{"formula": "NiFe", "sg": "C2/m, no. 12", "case": "biaxially strained by -0.75% in the (100) plane", "xc": "GGA-PBE", "near-Fermi-level density of states (DOS, window half-width ≈ 0.2 eV) [states/eV per atom]": 0.864, "mean carrier speed at the Fermi energy [10⁵ m/s]": 3.036, "spin polarization ratio near the Fermi energy [%]": -63.17, "highest spin moment of any atom [μB]": 2.629, "energy difference ΔE with respect to the unstrained lattice [meV per atom]": 1.725, "average in-plane normal stress (+ tensile, − compressive) [GPa]": -3.011, "experiment": "unstrained Fe0.5Ni0.5 (alloy, Fm-3m): ordered moment = 2.6 μB (for Fe, neutron diffraction and magnetometry)"}